Simulation summary

formula; space group; method; result; experimental value
Sr3CaPt2; C2/m; DFT (r2SCAN); "theoretical density 5.54 g/cm^3; energy above the convex hull of competing phases 22 meV/atom; cohesive energy per atom 3.86 eV atom⁻¹; density of states at the Fermi level 0.33 per eV per atom"; -
Mn5Ga2Ge; P4/mmm; DFT (r2SCAN); E_f -0.15 eV atom⁻¹; -
NaPa3O8; R-3m; r2SCAN+rVV10; E_f -3.65 eV atom⁻¹; -
(0001)-oriented Sc2Ta3Hg2C4 surface; P63/mmc; the study of adsorption in HSE06+D4 (starting from r2SCAN's structures); HSE06+D4 adsorption energy of oxygen 1.77 eV; -
ScTi2TaN4; I4/mmm; DFT (r2SCAN); E_f -1.80 eV atom⁻¹; -
Mn3Rh4PdAgIn3; P21; DFT (r2SCAN); bulk modulus B 149 GPa; -
CaCu2ZrO4; Pbcm; DFT (r2SCAN); E_f -2.40 eV atom⁻¹; -
2H-aluminum nitride; -; GW (G0W0@r2SCAN); calculated bandgap energy 6.37 eV; band gap = 6.2 eV (adamantine, 300 K)
OsMoN4H2; Pm; r2SCAN+rVV10; E_f -0.15 eV atom⁻¹; -
Na2CuVSe4; C2; r2SCAN+rVV10; magnetic moment 0.00 μB per atom; -
BaHgSe; P4/nmm; r2SCAN+rVV10; magnetic moment 0.00 μB per atom; -
Tb7BiO12; Pcca; hybrid DFT (HSE06); "theoretical density 8.16 g/cm^3; energy above the convex hull of competing phases 20 meV/atom"; -